Compound & Case & Functional & Remark & Result \\
\hline
Ge(100)-(2×1):H,OH with one of each on every dimer and all OH along the same edge of the row & surface Ge atom (bonded to H and 2 Ge, and to F of the adsorbate; 1.5 Å below the adsorbate-free surface's top heavy atom) beside reacted XeF2 (split into Xe (with no bond to the surface) and 2 × F (on Ge)), adsorbate coverage of 0.78 per nm² & HSE06 ΔSCF on r2SCAN+rVV10 geometries & its lab check passed, but had no case like this; a 3p hole stands in for the 3d one; other products may be lower & core-level Ge 3d5/2 binding energy (from the vacuum level of the adsorbate-free surface, calibrated to one measured line) 34.85 eV; core-level Ge 3d5/2 binding-energy shift (relative to the substrate's own line) 0.89 eV \\
MgO(100), starting from the clean surface, with 5.7 O per nm² each exchanged for 2 Br & cell area 1.41 nm² & r2SCAN+rVV10 & a rebuilt layer, which a real surface needn't reach & shift of the vacuum level from the unmodified surface (against the potential deep in the slab) 2.38 eV \\